Calculated properties

KLiMgO2 (C2/m), Cd substituting for Li, 1 in every 6 substituted
functional: r2SCAN
lattice parameter a: 11.27 angstrom
lattice constant b: 3.377 angstrom
cell length c: 8.422 angstrom
⟨d⟩ from the doped site to its 6 NNs: 2.399 angstrom
volume change per atom: 6.863 %

Ca6S5 (C2/m)
functional: r2SCAN
lattice parameter a: 6.955 angstrom
lattice constant b: 12.05 angstrom
cell length c: 6.956 angstrom

FeCoSi (P-62m), Ru substituting for Co, 1 in 9
functional: r2SCAN
lattice parameter a: 6.000 angstrom
cell length c: 3.355 angstrom
⟨d⟩ from the doped site to its 4 NNs: 2.363 angstrom
volume change per atom: 1.874 %

Pd7InGe2 (I4/mmm)
functional: r2SCAN
lattice parameter a: 4.040 angstrom
cell length c: 19.84 angstrom
density ρ: 10.31 g/cm^3
mean distance to the closest neighbouring atom: 2.560 angstrom
separation of the closest pair of atoms: 2.475 angstrom